First-principles data

| crystal | space group | system | functional | remark | result |
|---|---|---|---|---|---|
| (100)-oriented Bi2HgSn2 surface | P4/mbm, No. 127 | film 8.6 angstroms in thickness | r2SCAN meta-GGA | doubtful | electronic DOS in a window of about ±0.2 eV centered on the Fermi energy 0.394 states/eV per atom |
| Y3PdIn2Al3 | P31m | neutral B interstitial, 27-atom cell | r2SCAN+rVV10 | - | electronic DOS in a window of about ±0.4 eV centered on the Fermi energy 0.341 states/eV per atom |